Calculated properties

- β-Si3N4(0001) slab carrying 6.0 NH2 and 6.0 NH per square nanometer, one impact of a neutral 25 eV Ar atom, incident along the normal, on a line that passes 1.55 Å from H 0.1 Å above the top and 0.40 Å from H 0.8 Å below the top, slab at 0 K, depths below the host's highest atom, negative above it: r2SCAN molecular dynamics (remark: one trajectory, not a mean) potential energy change ΔV at 37.1 fs along the trajectory 9.82 eV, potential energy change ΔV at 54.4 fs along the trajectory 12.93 eV, potential energy change ΔV at 91.4 fs along the trajectory 12.92 eV, potential energy change ΔV at 119.8 fs along the trajectory 8.72 eV, potential energy change ΔV at 160.8 fs along the trajectory 7.72 eV, potential energy change ΔV at 186.6 fs along the trajectory 6.41 eV